We ran r2SCAN+rVV10 with HSE06 band edges on a tetragonal SrTiN2 (001)/cubic Si (111) heterostructure, lattice match 3 and found that its valence band offset E_v(SrTiN2) − E_v(Si) is -0.351 eV and its conduction band offset E_c(SrTiN2) − E_c(Si) is 0.451 eV. We ran r2SCAN+rVV10 on the hexagonal Zr (0001)/hexagonal Al5C3N (0001) interface (remark: this method failed a lab check: work of separation) and found that its separation work is 2.87 J m-2. When an YAs contact on In2AsP (001) is calculated with r²SCAN, the interface energy per unit area is 0.806 J m-2. We ran r2SCAN+rVV10 on the L12 ScRh3 (100)/rhombohedral Ba3Nb2O8 (01-12) interface and found that its shortest nearest-neighbour distance across the interface is 2.03 Å and its interface dipole potential is 1.60 eV. When the cubic InP (110)/monoclinic ScTaO4 (110) interface is calculated with r2SCAN+rVV10, the separation work is 0.587 J m-2, the shortest nearest-neighbour distance across the interface is 2.09 Å and the interface dipole potential is 0.481 eV. When BeGeAs2 [I-42d, no. 122] is calculated with HSE06, the calculated smallest direct band-gap energy E_g,dir is 1.71 eV. We ran r2SCAN+rVV10 on P4mm BaTiO3(210) on I-42d AgAlTe2(110) and found that its separation work is 1.03 J m-2 and its shortest nearest-neighbour distance across the interface is 1.74 Å. We ran r2SCAN+rVV10 on the tetragonal SrNb4O6 (001)/rhombohedral Bi (01-12) interface and found that its separation work is 0.860 J m-2, its shortest nearest-neighbour distance across the interface is 3.39 Å and its contact potential difference is -2.19 eV.